Computed values

bare Pt(111) slab, reaction EtOH → OEt* + H* (by O-H scission; EtOH = ethanol), supercell area of 1.07 nm² by r2SCAN+rVV10 (remark: its electronic state is in doubt) → O–H separation at the saddle point for the bond that breaks 1.62 Å, lower bound for the imaginary normal-mode frequency of the first-order saddle point 482 cm^-1
bare Co(0001) slab, reaction Hacac → acac* + H* (by O-H scission; Hacac = acetylacetone (enol)), supercell area of 0.84 nm² by r2SCAN+rVV10 → O–H separation at the saddle point for the bond that breaks 1.36 Å, lower bound for the imaginary normal-mode frequency of the first-order saddle point 1309 cm^-1
α-cristobalite SiO2(101) with 4.9 F per nm², etch step (*O)SiF3 + H(g) → *OH + SiF3(g) (H• breaking the last Si-O back bond, from the O side; once the site has reacted with 2 HF), 1.63 nm² cell by r2SCAN+rVV10 → O-H distance at the transition state (a bond that the reaction forms) 1.24 Å, silicon–oxygen separation in the transition state for the bond that breaks 1.96 Å, lower limit for the imaginary reaction-coordinate frequency of the activated complex 1017 cm^-1
bare Mo(110) slab, reaction AcOH → C2H3O* + O* + H* (in which further bonds part too; AcOH = acetic acid), supercell area of 1.12 nm² by r2SCAN+rVV10 → O–H separation at the saddle point for the bond that breaks 1.26 Å, lower bound for the imaginary normal-mode frequency of the first-order saddle point 1409 cm^-1, ΔE_ZPE of the transition state with respect to the isolated reactants -0.21 eV
bare Cu(111) slab, reaction nPrCOOH → C4H7O2* + H* (by O-H scission; nPrCOOH = butanoic acid), supercell area of 0.88 nm² by r2SCAN+rVV10 → O–H separation at the saddle point for the bond that breaks 1.47 Å, lower bound for the imaginary normal-mode frequency of the first-order saddle point 1067 cm^-1, ΔE_ZPE of the transition state with respect to the isolated reactants -0.22 eV
m-HfO₂(001), clean surface, etch step *OH + *OH → *O + H2O(g) (H2O forming from OH and a neighbouring OH; once the site has reacted with 2 HF), cell area 1.06 nm² by r2SCAN+rVV10 (remark: the surface is metastable, as it has a lower form) → interatomic O-H distance in the activated complex (bond made by the reaction) 1.11 Å, oxygen-hydrogen distance in the transition-state geometry, for the bond that breaks 1.32 Å, O–Hf distance at the saddle point, shorter of two bonds broken by the reaction 2.18 Å, O–Hf distance at the saddle point, longer of two bonds broken by the reaction 3.07 Å, lower bound on the barrier's imaginary frequency along the reaction coordinate at the transition state 160 cm^-1
bare W(110) slab, reaction EtOH → OEt* + H* (by O-H scission; EtOH = ethanol), supercell area of 1.13 nm² by r2SCAN+rVV10 → O–H separation at the saddle point for the bond that breaks 1.18 Å, lower bound for the imaginary normal-mode frequency of the first-order saddle point 1200 cm^-1, ΔE_ZPE of the transition state with respect to the isolated reactants -0.15 eV